DFT results

Q: What does LAK on r2SCAN geometries give for a Zn atom (bonded to 4 O; 2.65 Å from the defect) at an O vacancy holding two H (charge +2; as one H on metal and a hydroxyl; the missing O was bonded to 2 In, 1 Ga and 1 Zn; nearest metals Ga at 1.7 Å, Zn at 2.0 Å, In at 2.6 Å, In at 2.9 Å and Ga at 3.1 Å) in low-density a-InGaZnO4 (ρ = 5.53 g/cm³) (remark: such values missed their lab check; a learned potential made the glass)?
A: The ⁶⁷Zn quadrupolar coupling constant C_Q is 20.7 MHz.